Calculated properties

V_O+F near the SiO2/Si0.5Ge0.5(001) interface, with the Si0.5Ge0.5 strained to Si, depth in Si0.5Ge0.5 = 0.3 Å, relative to interface 1 | HSE06 (remark: one site in one model; shallow levels aren't counted) | charge state with minimum formation energy at the Si0.5Ge0.5 VBM: 1 e | favored charge state under n-type-limit conditions, E_F = E_C of Si0.5Ge0.5: -1 e
interstitial hydrogen near the interface of a HfO2/SiO2 stack on Si0.5Ge0.5(001) strained to the Si lattice, 0.6 Å into the amorphous SiO2 from interface 1, the upper (001) face of Si0.5Ge0.5 against SiO2, bonded to 1 Ge + 1 Si at charge +1, bonded to 1 Si at charge -1 | TASK (remark: one site in one model; shallow levels aren't counted; its rebonding leaves an atom further out short of a bond; its depth differs with its charge) | charge state with minimum formation energy at the Si0.5Ge0.5 VBM: 1 e | favored charge state under n-type-limit conditions, E_F = E_C of Si0.5Ge0.5: -1 e